Computed values

further O atom added to Ru(0001) with an existing O coverage of 3.9 atoms nm⁻², surface cell area 1.02 nm²
functional: rev-vdW-DF2
shortest bond from adsorbate O to surface Ru: 1.98 Å